{"formula": "monoclinic B3PAsSb(010)", "sg": "Cm, monoclinic", "case": "6.8 Å thin film", "xc": "HISS+SOC", "electron affinity [eV]": 4.44}
{"formula": "Pb4SSeTe2", "sg": "C2/m", "case": "(010) surface, 11.0 Å film", "xc": "hybrid DFT (HSE06)", "electron affinity [eV]": 4.10}
{"formula": "orthorhombic Rb2TlBr3(100)", "sg": "Immm, orthorhombic", "case": "9.5 Å thin film", "xc": "DFT (r2SCAN)", "electron affinity [eV]": 1.24}
{"formula": "Sr2CuGaO3S", "sg": "P4/nmm", "case": "(100) surface, 9.6 Å film", "xc": "HSE12", "electron affinity [eV]": 2.30}
{"formula": "trigonal MgZn2O3(10-10)", "sg": "P-3m1, trigonal", "case": "7.8 Å thin film", "xc": "DFT (LDA)", "electron affinity [eV]": 5.02}
{"formula": "orthorhombic VS2 (vanadium disulfide)", "sg": "Cmce, orthorhombic", "case": "two-dimensional structure, 3L", "xc": "mBEEF", "remark": "doubtful", "electron affinity [eV]": 5.95}
{"formula": "rhombohedral CaHgBr2(11-20)", "sg": "R-3m, rhombohedral", "case": "4.1 Å thin film", "xc": "MVS", "electron affinity [eV]": 2.06}
{"formula": "Ga3Al2P4Sb", "sg": "Imm2", "case": "(010) surface, 7.9 Å film", "xc": "BLYP", "electron affinity [eV]": 3.68}
{"formula": "Cd2SPo", "sg": "I-42d", "case": "(110) surface, 4.4 Å film", "xc": "DFT-PBEsol", "electron affinity [eV]": 3.59}
{"formula": "HfZrSn2S8", "sg": "I-4m2", "case": "(100) surface, 12.5 Å film", "xc": "HSE12", "electron affinity [eV]": 5.07}
{"formula": "orthorhombic Sr2MgSb2(100)", "sg": "Cmc21, orthorhombic", "case": "4.7 Å thin film", "xc": "hybrid DFT (HSE06)", "electron affinity [eV]": 2.97}
{"formula": "TiRuO3", "sg": "P21/m", "case": "(100) surface, 10.4 Å film", "xc": "DFT (r2SCAN)", "electron affinity [eV]": 5.43}
{"formula": "Ba2AuP", "sg": "R3m", "case": "(11-20) surface, 4.6 Å film", "xc": "BEEF-vdW", "electron affinity [eV]": 2.23}
{"formula": "K2NaIrH6", "sg": "Fm-3m", "case": "(110) surface, 11.3 Å film", "xc": "DFT-PBEsol", "electron affinity [eV]": 2.09}
{"formula": "triclinic Li2TlMnBr6(100)", "sg": "P-1, triclinic", "case": "15.6 Å thin film", "xc": "HSEsol", "remark": "doubtful: the cells may differ in a second way, such as a distortion that only some of them made, so their differences needn't come from the stated change", "electron affinity [eV]": 6.41}
{"formula": "KInS", "sg": "Cmcm", "case": "(001) surface, 6.0 Å film", "xc": "DFT (r2SCAN)", "electron affinity [eV]": 2.21}
{"formula": "rhombohedral LaTlSSe(11-20)", "sg": "R3m, rhombohedral", "case": "10.7 Å thin film", "xc": "DFT-PBEsol", "electron affinity [eV]": 2.79}
{"formula": "trigonal CaTlSbCl6(11-20)", "sg": "P312, trigonal", "case": "3.5 Å thin film", "xc": "DFT (r2SCAN)", "electron affinity [eV]": 4.20}
{"formula": "monoclinic Hf2N2O(100)", "sg": "C2/m, monoclinic", "case": "11.1 Å thin film", "xc": "DFT (r2SCAN)", "electron affinity [eV]": 2.66}
{"formula": "Pt2S3Se", "sg": "C2/m", "case": "sheet, 1 layer", "xc": "DFT (LDA)", "electron affinity [eV]": 4.75}
{"formula": "GaAl3N2P2", "sg": "Cm", "case": "(010) surface, 8.6 Å film", "xc": "DFT (LDA)", "electron affinity [eV]": 4.04}
{"formula": "monoclinic AgCd2GaSe4(010)", "sg": "Cm, monoclinic", "case": "8.4 Å thin film", "xc": "DFT-PBEsol", "electron affinity [eV]": 4.33}
{"formula": "Zn2WO4", "sg": "C2/c", "case": "(001) surface, 4.3 Å film", "xc": "DFT (r2SCAN)", "remark": "doubtful: the cells may differ in a second way, such as a distortion that only some of them made, so their differences needn't come from the stated change", "electron affinity [eV]": 4.08}
{"formula": "orthorhombic Na2UO4 (sodium monouranate)", "sg": "Pbam, orthorhombic", "case": "(100) face, 8.5 Å thin film", "xc": "DFT (r2SCAN)", "electron affinity [eV]": 4.16}